formula  symmetry  system  method  remark  result
monoclinic hafnium oxide  -  vacancy-S pair (V_O–S_O)  r2SCAN  a level of S_O–v_O may be missing  transition level above valence band (+4/+2) 0.82 eV; transition level above valence band (+2/+1) 3.48 eV; transition level above valence band (+1/0) 3.71 eV; transition level above valence band (0/-2) 4.53 eV
cesium hexafluorozirconate  No. 164  Sr on the Cs site (Sr_Cs)  r2SCAN with HSE06 band edges  further charges may be stable  transition level above valence band (+1/0) 7.12 eV; transition level below conduction band (+1/0) 2.10 eV
α-Si3N4  P31c  Ca on Si's site, site 6c at 0.08 0.51 0  r2SCAN with HSE06 band edges  -  transition level above valence band (-1/-2) 3.13 eV; transition level below conduction band (-1/-2) 3.00 eV
α-Zn2V2O7  C2/c  V on Zn's site  DD-RSH-CAM  -  transition level above valence band (+3/+2) 0.53 eV; transition level below conduction band (+3/+2) 5.28 eV; transition level above valence band (+2/+1) 2.32 eV; transition level below conduction band (+2/+1) 3.50 eV; transition level above valence band (+1/0) 3.33 eV; transition level below conduction band (+1/0) 2.48 eV
Sm2Ta2O7Cl2 (100)  No. 12  top layer Cl (out of OCl), then Sm, O (out of OCl) and O  r2SCAN  -  outer atoms move out from slab middle (Cl) -0.15 Å
magnesium mercury telluride MgHg2Te3  No. 36  (100) face, top layer HgTe, then MgTe, from the bulk band edges  r2SCAN+rVV10  -  ionization potential 5.43 eV
ordered In1.5Al0.5O3 (21-34)  No. 148  top layer In2O3, then In2Al2O6, from the bulk band edges  r2SCAN  -  ionization potential 6.38 eV
WSeS  P-6m2  S on Se's site, in the growth that favours it most  r2SCAN+rVV10 with HSE06 band edges  -  formation energy with Fermi level at valence band top (charge 0) -0.08 eV
CuGaOS  No. 14  Mg on the Ga site (Mg_Ga)  r2SCAN with HSE06 band edges  -  transition level above valence band (0/-1) 0.13 eV; transition level below conduction band (0/-1) 1.21 eV
ZnMoTeO6  No. 18  Te-on-Zn antisite (Te_Zn), Δμ at the growth limit of lowest defect ΔHf  r2SCAN+rVV10 with HSE06 band edges  further charges may be stable  formation energy with Fermi level at valence band top (charge +2) -3.42 eV
lithium hexafluoroarsenate  No. 148  H interstitial (H_i)  r2SCAN with HSE06 band edges  -  transition level above valence band (+1/0) 5.59 eV; transition level below conduction band (+1/0) 2.79 eV; transition level above valence band (0/-1) 6.03 eV; transition level below conduction band (0/-1) 2.35 eV
YNiAl3 intermetallic  No. 62  (100) face, top layer Al, then NiAl  r2SCAN  -  tensile surface stress averaged over directions 1.7 N/m